| crystal | space group | system | functional | remark | result |
|---|---|---|---|---|---|
| tetragonal SnAuPd2 | P4/mmm | neutral Pd on the Sn site (Pd(Sn)), vs. pure elements, 32 atoms/cell | DFT (PBEsol) | - | defect formation energy 0.47 eV |
| trigonal Sn3NbS8 | P3m1 | Sb atom occupying a S lattice site (Sb(S)) (site 3 of 8), sublattice concentration 1/24 | rVV10 | doubtful: the cells may differ in a second way, such as a distortion that only some of them made, so their differences needn't come from the stated change | substitution energy 2.06 eV |
| monoclinic Zn2SrCs2S4 | C2/m | - | r2SCAN meta-GGA | - | volume 28.2 Å³ per atom |
| trigonal CsGeSbBr6 | P312 | - | HSEsol | - | calculated smallest direct gap 3.466 eV |
| orthorhombic Ga2InAsSb2 | Imm2 | - | rMS-RPBEl | doubtful: it includes the strain energy of another functional's geometry | energy of formation -0.17 eV per atom |
| orthorhombic Bi2CsF7 | Cmmm | (100) slab, t_film = 7.3 Å | r²SCAN+SOC | - | ionization potential 6.68 eV |
| rhombohedral CrRbSe2 | R3m | (11-20) slab, t_film = 7.6 Å | r2SCAN meta-GGA | - | electron affinity 3.06 eV |
| hexagonal FeMn | P-6m2 | (11-20) slab, t_film = 4.9 Å | PBEsol+SOC | doubtful | calculated band gap 0.00 eV |
| Pt2Nb2SeS3Te4 | - | sheet | DFT (PBEsol) | - | density of states within about 0.4 eV of the Fermi level 0.489 states/eV per atom; energy of mixing from NbPtSe2Te2 and NbPtS2Te2 as such sheets 1.549 meV/atom |
| tetragonal Ga10PdSr2 | I4/mmm | - | vdW-DF2 | doubtful: it includes the strain energy of another functional's geometry | energy of formation -0.27 eV per atom |
| GaRuMg | - | (100) film, thickness ≈ 10 Å, indices referred to the ordered cell | HISS | - | density of states within about 0.2 eV of the Fermi level 0.301 states/eV per atom |
| Ta8Cr | I4/mmm | - | MACE-MPA-0 (machine-learned potential) | - | volume 17.5 Å³ per atom |